interstitially incorporated Al in amorphous CaMgSi2O6, charge state +3, averaged over cells by r2SCAN meta-GGA (remark: a learned potential made the glass) -> q_Bader(Al) at the starting point of migration 2.59 e, total spin moment at the initial state (IS) of the hop 0 μB, nearest-neighbor distance of Al in the initial state of migration 1.77 angstrom, E_strain of the glass (initial state of migration) 7.80 eV